Computed values

crystal & symmetry & case & method & remark & formation energy per atom [eV/atom] & lab value \\
\hline
O4TiW & Cm, #8 & - & PBEsol & - & -2.45 & - \\
MoS3TeV & Pm, #6 & - & PBE+D3(BJ) & - & -0.79 & - \\
CaCdH4O4 & P2/m, #10 & - & r2SCAN+D4 & doubtful: it includes the strain energy of another functional's geometry & -1.62 & - \\
HfSnSeS3 & - & sheet & PET-OMat-S (machine-learned potential) & - & -0.89 & - \\
HfO4Si & P2, #3 & - & PBEsol & - & -3.03 & HfO4Si (hafnon (zircon structure), I41/amd): formation enthalpy = -2050.6 kJ/mol (298 K, drop solution calorimetry) \\
ScAlSe3 & P3m1 & sheet, 1 layer & MACE-MPA-0+D3(BJ) (machine-learned potential) & - & -1.19 & - \\
S2Ti & P-3m1, #164 & - & RPBE & doubtful: it includes the strain energy of another functional's geometry & -1.13 & formation enthalpy = -407.1 kJ/mol, or -1.406 eV/atom (hexagonal, 298 K) \\
Sb2Se3 & Pnma, #62 & - & r2SCAN+D4 & doubtful: it includes the strain energy of another functional's geometry & -0.28 & formation enthalpy = -128.7 kJ/mol (298.15 K, weighted average of two determinations, calorimetry) \\
α-N4Si3 & P31c, #159 & - & SevenNet-0+D3(BJ) (machine-learned potential) & - & -1.26 & formation enthalpy = -828.9 kJ/mol (α) \\
ordered Na0.75Li0.25C & Pmm2, #25 & - & PBE & - & 0.14 & - \\
Sn3PbS2Se2 & - & sheet & PET-OMat-S (machine-learned potential) & - & -0.43 & - \\
1T-PtSSe & - & - & SevenNet-l3i5 (machine-learned potential) & doubtful: it includes the strain energy of another functional's geometry & -0.32 & - \\